Calculated properties

trigonal Mg3 O2 S1 (P-3m1) was studied in GGA-PBE (remark: doubtful), where its hole mass (harmonic mean over directions) equals 0.495 m_e.
orthorhombic Ge2 Ni1 Pt1 (Pmc2_1) was studied in PET-OMat-S (machine-learned potential), where its energy of formation equals -0.4 eV per atom.
Within LDA, hexagonal Ga2 In1 O6 Sc1 (P-6m2) (2/2 SL) is found to have a hole mass (harmonic mean over directions) of 2.671 m_e.
Within GGA-PBEsol, orthorhombic Al1 In1 P2 (Pmc2_1) is found to have a volume of 23 Å³ per atom.
monoclinic Co1 Ni2 Pd1 Pt1 (Pm) (1/1 SL) was studied in GGA-PBE (remark: doubtful: it includes the strain energy of another functional's geometry), where its energy of formation equals 0.0 eV per atom.
Within GGA-PBEsol, orthorhombic B3 Fe2 Ni1 (Cmcm) is found to have a net moment of 0.2 μB per atom.
Within GGA-PBE, Ti2Mo2CN3 (P3m1) is found to have a volume of 10 Å³ per atom.
Within r²SCAN, Ti2TaNbRu4 (P4/mmm) is found to have a volume of 15 Å³ per atom.